r²SCAN run on Sc3RuGe3 (space group C2/m, No. 12) finished: enthalpy of formation = -0.8 eV atom⁻¹
r²SCAN run on MgNiSn2 (space group Cmcm, No. 63) finished: enthalpy of formation = -0.1 eV atom⁻¹